First-principles data

ordered Hg$_{0.8}$Zn$_{0.2}$Te (space group I$\bar{4}$m2, #119) was studied in MACE-MPA-0+D3(BJ) (machine-learned potential), where its energy of formation equals -0.15 eV per atom.

NaLiAl2Se4 (space group C2221) was studied in PBE+D3(BJ), where its calculated smallest direct gap equals 2.633 eV.

Si replacing Sb (SiSb) in zinc-blende InSb (sublattice concentration 1/16) was studied in PBEsol (remark: doubtful), where its substitution energy equals 0.87 eV.

an AgTaO$_3$(11$\bar{2}$0) slab (space group R$\bar{3}$c, #167) (5.5 Å thin film) was studied in LDA, where its calculated band gap equals 2.08 eV.